DFT results

WSi (P213), +3% uniaxial strain along [111]
functional: PET-MAD-S 1.6 (machine-learned potential)
energy difference ΔE with respect to the unstrained lattice: 12.98 meV/atom
stress along the uniaxial loading direction (positive for tension): 9.985 GPa

wurtzite CdO (P63mc), +2% uniaxial strain along [11-20]
functional: LDA
energy difference ΔE with respect to the unstrained lattice: 0.765 meV/atom
stress along the uniaxial loading direction (positive for tension): 0.796 GPa

CoPt6In (P4/mmm), +1% biaxial strain in the (001) plane
functional: MACE-MPA-0 (machine-learned potential)
remark: not the ground state
energy difference ΔE with respect to the unstrained lattice: 1.938 meV/atom
mean in-plane normal stress in the tension-positive convention: 1.934 GPa

Cd2Pb3Sn3S8 (Pmm2), +1% uniaxial strain along [100]
functional: PBEsol
energy difference ΔE with respect to the unstrained lattice: 0.427 meV/atom
stress along the uniaxial loading direction (positive for tension): 0.660 GPa

Mg₅NiIn (P4/mmm), (001)-plane biaxial strain: +0.75%
functional: PBEsol
remark: doubtful
energy difference ΔE with respect to the unstrained lattice: 0.223 meV/atom

ScTa₆Nb₂ (P-3m1), under uniaxial strain of +2% in the [11-20] direction, other dimensions fixed
functional: PET-OMat-S (machine-learned potential)
energy difference ΔE with respect to the unstrained lattice: 4.895 meV/atom
stress along the uniaxial loading direction (positive for tension): 4.087 GPa

TiZr₃SSe₇ (P3m1), (0001)-plane biaxial strain: +1.2%
functional: r2SCAN+D3(BJ)
energy difference ΔE with respect to the unstrained lattice: 3.043 meV/atom
mean in-plane normal stress in the tension-positive convention: 1.645 GPa

enargite-type Cu₃PSe₄, -3% equibiaxial strain in (001), other strain components zero
functional: r²SCAN
remark: doubtful
energy difference ΔE with respect to the unstrained lattice: 21.45 meV/atom

ordered Zr₀.₅Ti₀.₅Te₂ (P2/m), (100)-plane biaxial strain: -1.2%
functional: r2SCAN+D3(BJ)
energy difference ΔE with respect to the unstrained lattice: 2.833 meV/atom
mean in-plane normal stress in the tension-positive convention: -1.181 GPa

SnS (Imm2), [001] axis strained uniaxially by -2%
functional: rev-vdW-DF2
energy difference ΔE with respect to the unstrained lattice: 1.925 meV/atom
stress along the uniaxial loading direction (positive for tension): -1.222 GPa

K₂TaBr₆ (Fm-3m), [110] axis strained uniaxially by -1.2%
functional: MACE-MPA-0 (machine-learned potential)
energy difference ΔE with respect to the unstrained lattice: 0.182 meV/atom
stress along the uniaxial loading direction (positive for tension): -0.154 GPa

NbIrCo₂ (Amm2), [010] axis strained uniaxially by -2%
functional: SevenNet-0 (machine-learned potential)
energy difference ΔE with respect to the unstrained lattice: 2.803 meV/atom
stress along the uniaxial loading direction (positive for tension): -3.418 GPa

MgRuIn (Amm2), (001)-plane biaxial strain: -2.4%
functional: PET-MAD-S 1.6 (machine-learned potential)
energy difference ΔE with respect to the unstrained lattice: 14.05 meV/atom
mean in-plane normal stress in the tension-positive convention: -5.716 GPa

ZrSiS (P4/nmm), (110)-plane biaxial strain: -1%
functional: PBEsol
energy difference ΔE with respect to the unstrained lattice: 3.702 meV/atom
mean in-plane normal stress in the tension-positive convention: -3.552 GPa

V₂TiSi₂C₅ (P3m1), (0001)-plane biaxial strain: +1%
functional: PBEsol
energy difference ΔE with respect to the unstrained lattice: 2.617 meV/atom
mean in-plane normal stress in the tension-positive convention: 3.835 GPa

SrPd₅Ga₂ (Immm), (100)-plane biaxial strain: -2.4%
functional: SevenNet-0 (machine-learned potential)
energy difference ΔE with respect to the unstrained lattice: 9.308 meV/atom
mean in-plane normal stress in the tension-positive convention: -3.556 GPa